Computed values

compound	space group	case	theory	result
VGeSb	P4/nmm	(100) surface, 5.4 Å film	DFT-PBEsol	mean nearest-neighbour distance 2.630 Å; vertical distance between the film's topmost and bottommost nuclei 3.761 Å; shortest interatomic distance 2.550 Å
LaNiRuGe<sub>2</sub>(100) surface	I-4m2	10.2 Å slab	DFT-r2SCAN	mean nearest-neighbour distance 2.478 Å; vertical distance between the film's topmost and bottommost nuclei 8.629 Å; shortest interatomic distance 2.274 Å
BaZnGa(11-20) surface	P6<sub>3</sub>/mmc	10.9 Å slab	DFT-r2SCAN	mean nearest-neighbour distance 2.797 Å; vertical distance between the film's topmost and bottommost nuclei 8.855 Å; shortest interatomic distance 2.435 Å
Ba<sub>2</sub>CaF<sub>6</sub>(010) surface	Immm	8.9 Å slab	DFT-r2SCAN	mean nearest-neighbour distance 2.359 Å; vertical distance between the film's topmost and bottommost nuclei 8.739 Å; shortest interatomic distance 2.200 Å
La<sub>2</sub>AuZnSi<sub>2</sub>(11-20) surface	P-6m2	4.3 Å slab	DFT-r2SCAN	mean nearest-neighbour distance 2.648 Å; vertical distance between the film's topmost and bottommost nuclei 2.361 Å; shortest interatomic distance 2.392 Å
dithallium oxide (Tl<sub>2</sub>O)	R-3m	nanosheet, layer count 4	rev-vdW-DF2	mean nearest-neighbour distance 2.552 Å; separation of the outermost nuclei along the surface normal 22.13 Å; mean interlayer d-spacing 6.364 Å
LaVO4	I41/a	(001) surface, 8.9 Å film	DFT-HSE06	mean nearest-neighbour distance 1.825 Å; vertical distance between the film's topmost and bottommost nuclei 7.695 Å; shortest interatomic distance 1.672 Å
CrSi2-type tantalum digermanide(0001) surface	-	9.0 Å slab	DFT-r2SCAN	mean nearest-neighbour distance 2.581 Å; vertical distance between the film's topmost and bottommost nuclei 7.169 Å; shortest interatomic distance 2.550 Å